Computed values

## adsorbate-free β-Ga₂O₃(010), surface Ga atom (bonded to 4 O; level with the adsorbate-free surface's top heavy atom; one of 2 alike) beside intact adsorbed acetic acid, surface coverage 0.73 nm⁻²
PBEsol ΔSCF on r2SCAN+rVV10 geometries results
remark: its lab check passed, but had no case like this; the surface is metastable, as it has a lower form; its calibration, in a metal, may not carry over; at best metastable, as a reacted form is lower; a bond of the surface opens
Ga 2p3/2 core ionization energy (relative to the vacuum level of the surface with no adsorbate, calibrated using one experimental peak): 1122.95 eV

## silanol-terminated SiO₂ (α-cristobalite, (101) face) with 4.9 single ≡Si–OH sites per nm², Ga atom (bonded to 3 C, and to O of the surface) of intact adsorbed Ga(iPr)3, surface coverage 0.61 nm⁻²
r2SCAN ΔSCF on r2SCAN+rVV10 geometries results
remark: its lab check passed, but had no case like this; its calibration, in a metal, may not carry over
Ga 2p3/2 core ionization energy (relative to the vacuum level of the surface with no adsorbate, calibrated using one experimental peak): 1121.39 eV

## bare (101̄0) face of GaN, surface Ga atom (bonded to 3 N, and to C of the adsorbate; 0.1 Å above the adsorbate-free surface's top heavy atom) beside reacted AlMe2(OiPr) (split into C4H10AlO (on Ga and N) and CH3 (on Ga)), surface coverage 1.01 nm⁻²
HSE06 ΔSCF on r2SCAN+rVV10 geometries results
remark: its lab check passed, but had no case like this; its calibration, in a metal, may not carry over; other products may be lower
Ga 2p3/2 core ionization energy (relative to the vacuum level of the surface with no adsorbate, calibrated using one experimental peak): 1121.46 eV